Computed values

Formula	Symmetry	Method	Result
BaCrCuS₃	P2₁/m, #11	hybrid DFT (HSE06)	calculated minimum direct energy gap 1.44 eV
AgBr₆K₅	C2/m, #12	hybrid DFT (HSE06)	calculated minimum direct energy gap 4.48 eV; calculated Eg^SOC 4.38 eV
KNaO₄S	P3m1, #156	hybrid DFT (HSE06)	calculated minimum direct energy gap 7.14 eV; calculated Eg^SOC 7.08 eV
delafossite CoCuO₂	R-3m, #166	hybrid DFT (HSE06)	calculated minimum direct energy gap 3.21 eV; calculated Eg^SOC 2.42 eV